formula & space group & system & functional & result \\
\hline
As₂S₂Se & P2₁/c & - & HSE06+D3 & lattice constant a 4.775 Å; cell length b 9.506 Å; c-axis length 11.74 Å; density ρ 3.823 g cm⁻³; average distance from each atom to its closest neighbor 2.280 Å; conventional unit-cell parameter β 107.3 degrees \\
Cd7SSe2Te4 & Cm & Hg substituting for Cd (site 4 of 7), 1 in 14 & r2SCAN & lattice constant a 32.10 Å; cell length b 4.489 Å; c-axis length 6.309 Å; average distance from the impurity site to the 4 nearest atoms 2.711 Å; lattice volume change on a per-atom basis 0.200 % \\
AlGa₃O₈Si & Cm & N on the O site (NO) (site 6 of 8), sublattice concentration 1/16 & HSE06 & lattice constant a 12.28 Å; cell length b 2.908 Å; c-axis length 9.283 Å; average distance from the impurity site to the 4 nearest atoms 2.044 Å; lattice volume change on a per-atom basis 1.145 % \\
Hf₂Si & I4/mcm & Al on the Si site (AlSi), sublattice concentration 1/8 & r2SCAN & lattice constant a 6.586 Å; c-axis length 5.183 Å; average distance from the impurity site to the 10 nearest atoms 2.783 Å; lattice volume change on a per-atom basis 1.114 % \\